First-principles data

[LAK on r2SCAN geometries] amorphous indium zinc oxide with an atomic In:Zn ratio of 2:1, O atom (bonded to 2 In and 2 Zn at 1.95 to 2.18 Å), melt-quench model no. 7, without defects (remark: such values missed their lab check; a learned potential made the glass): NQCC C_Q for ¹⁷O = 2.92 MHz
[HSE06] cubic C in Fd-3m, #227, tin-beryllium pair (Sn(C)–Be(C)), charge -1, spin 1/2, about C3v symmetry, nucleus: C with 3 C at 1.52 Å, 1 Be at 1.62 Å and 1 Sn at 2.46 Å, 1.62 Å from the atom with the most spin, mean of 3 alike: ¹³C hyperfine A-tensor eigenvalue closest to zero = -0.21 MHz, ¹³C hyperfine principal value A2 (intermediate in magnitude) = 0.59 MHz, A(¹³C) principal value (largest in magnitude) = 20.8 MHz, core contribution to A_iso(¹³C) = -7.34 MHz
[ωB97X-D3(BJ)] transition state of the gas-phase reaction HfCpCl3 + Si(OH)(OSiH3)3 → Hf(OH)Cl3 + Si(OSiH3)3(cyclo[CHCHCHCHCH]), singlet path; second reactant: a molecular model of a lone silanol; surface modeled: silica (remark: another of the model's groups binds in the highest saddle, which may lie too low): Si-C distance (forming bond) = 2.63 Å, MBO of the forming Si–C bond = 0.27
[r2SCAN ΔSCF on r2SCAN+rVV10 geometries] bare 4H-polytype SiC(11-20), N atom (bonded to 2 C and Hf) of intact adsorbed Hf(NMe2)4, adsorption density 0.93 nm⁻² (remark: not checked against measurements; partly dissociated, with a bond stretched by over 18%): N 1s CLS vs. the N site with one Hf and 2 C as bonded neighbours in gas-phase TDMAHf = 1.47 eV, initial-state component of the N 1s XPS chemical shift with respect to N bonded to 2 C and Hf in gaseous tetrakis(dimethylamido)hafnium = 2.78 eV, N 1s binding-energy shift due to final-state effects, relative to nitrogen bonded to 2 C and Hf in gaseous tetrakis(dimethylamido)hafnium = -1.31 eV
[DLPNO-CCSD(T)/CBS//B3LYP-D4 plus ωB97M-V/SMD solvation] Si-N bond scission by aqueous H3PO4 in Si(NH2)2(OH)-NHSiH3 (a model cluster for Si3N4), with 3 extra explicit water molecules and 1 M etchant, via an associative route (remark: this method missed its lab check; probably overstates the barrier, as another protonated group would leave first; ωB97M-V's Si-N barriers are far below those from measured etch rates): ΔG‡ at 25 °C (maximum rise in G from the reactants or any prior minimum) = 65.7 kJ/mol, lg(k/s⁻¹) per bond from Eyring theory at 25 °C and c(etchant) = 1 mol/L = 1.3
[binary-encounter-Bethe (BEB) theory on G0W0 levels//ωB97X-D3(BJ)] gaseous LaCl2(SH), name: dichloro(sulfanyl)lanthanum (remark: not checked against measurements): Maxwellian electron-impact ionization rate coefficient at Te = 2 eV = 5.8e-16 m³/s, Maxwellian electron-impact ionization rate coefficient at Te = 3 eV = 4.7e-15 m³/s, Maxwellian electron-impact ionization rate coefficient at Te = 5 eV = 2.9e-14 m³/s, Maxwellian electron-impact ionization rate coefficient at Te = 10 eV = 1.4e-13 m³/s
[r2SCAN on HSE06 geometries] bixbyite In2O3 in Ia-3, #206, substitutional osmium impurity at the indium site (Os(In)), charge +1, spin 1, on the In site with 6 O at a mean 2.18 Å, about Ci symmetry, nucleus: In with 6 O at 2.13 to 2.24 Å, 3.36 Å from the atom with the most spin, mean of 2 alike (remark: rough, as it's sensitive to the k-mesh; the isotropic part lacks core polarization): Fermi contact hyperfine parameter a of ¹¹⁵In = -11.8 MHz, ¹¹⁵In dipolar hyperfine coupling T (A∥ = A_iso + 2T) = 0.86 MHz
[LDA + Kubo-Greenwood on PBEsol geometries] Ni2Al3 in P-3m1, randomly placed N atoms on Ni sites, 6.0 per 100 lattice sites, or 15% of the Ni sites, atoms at rest, averaged over directions (remark: many defects may have changed form on relaxing): residual resistivity ρ0 = 117 μΩ·cm, ρ_res/c (c = defect concentration) = 20 μΩ cm per % of sites
[r2SCAN on r2SCAN+rVV10 geometries] (101) surface of α-cristobalite SiO2 with a single-silanol density of 4.9 nm⁻², adsorbed product of the step O-H* + Mo(NMe2)4 → O-Mo(NMe2)3* + HNMe2, adsorption density 0.61 nm⁻² (remark: the product may have lower forms): vacuum-level shift upon adsorption (vs. the adsorbate-free surface) = -0.71 eV
[PBE0-D3(BJ)/SMD//B3LYP-D4] aqueous cleavage of the Ge-O bond of Ge(GeH3)(OH)2-OGeH3 (a cluster model of germanium's native oxide) by HF with H3O⁺, associative mechanism, 3 additional explicit waters, preformed etchant complex at 1 mol/L (remark: this method missed its lab check; the change with temperature is unreliable): lg(k/s⁻¹) per bond from Eyring theory at 80 °C and c(preassociated etchant) = 1 mol/L = 7.1
[HSE06 on r2SCAN geometries] amorphous In-Zn oxide (In:Zn = 1:1), In atom (bonded to 6 O; 3.56 Å from the defect) at interstitial H (charge -1; as a hydroxyl; nearest metals Zn at 2.4 Å, Zn at 2.5 Å, Zn at 2.6 Å, Zn at 2.8 Å and In at 3.3 Å) (remark: such values missed their lab check, which had only other elements; a learned potential made the glass; it may ionize in a larger cell; metals trap two of the electrons, and in HSE06 such forms are almost never as stable as charge +1; the sign means little, as η is near 1): ¹¹⁵In quadrupole coupling C_Q (eQV_zz/h) = -218 MHz
[ωB97X-D3(BJ)] precursor complex in the gas-phase ligand metathesis of WH2Cl3 with SiH4 giving WH3Cl2 and SiH3Cl, spin-1/2 state (remark: a structure keeps a stray imaginary mode): S_rel (298 K, 1 bar, separated reactants as zero) = -155.4 J/(mol K)
[LAK on r2SCAN geometries] amorphous indium gallium oxide with an atomic In:Ga ratio of 1:1, O atom (bonded to 1 In and 3 Ga; to 1 In and 2 Ga without the defect; 3.71 Å from the defect) at an O vacancy holding one H (charge -1; as H on metal; the missing O was bonded to 3 In and 1 Ga; nearest metals Ga at 1.9 Å, In at 2.4 Å, In at 2.6 Å, In at 2.7 Å and In at 3.1 Å) (remark: such values missed their lab check; a learned potential made the glass; it may ionize in a larger cell; metals trap two of the electrons, and in HSE06 such forms are almost never as stable as charge +1; includes a lasting rearrangement of the glass): NQCC C_Q for ¹⁷O = 4.88 MHz
[HSE06] oxygen vacancy in amorphous indium–hafnium oxide (In:Hf atomic ratio 5:1), averaged over 3 sites whose O site has 2 In and 1 Hf neighbours, Fermi energy at the CBM, μ taken from ½O2 (remark: a learned potential made the glass; not checked against measurements): formation energy in charge state +2 = 2.34 eV
[DD-PBE0 on HSE06 geometries] rutile GeO2, substitutional ruthenium impurity at the germanium site (Ru(Ge)), charge 0, spin 1, about D2h symmetry, nucleus: Ge with 6 O at 1.88 to 1.91 Å, 3.44 Å from the atom with the most spin, mean of 4 alike: CQ(⁷³Ge) = 15.7 MHz, Voronoi spin population of the atom = -0.001 electrons
[DD-PBE0 on HSE06 geometries] hexagonal La2O3, nitrogen-nitrogen pair (N(O)–N(O)), charge -1, spin 1/2, on the O site with 6 La at a mean 2.73 Å and the O site with 4 La at a mean 2.39 Å, about Cs symmetry, nucleus: La with 6 O at 2.37 to 2.86 Å and 1 N at 2.39 Å, 5.08 Å from the atom with the most spin (remark: this charge is never the stable one): Voronoi spin population of the atom = 0.003 electrons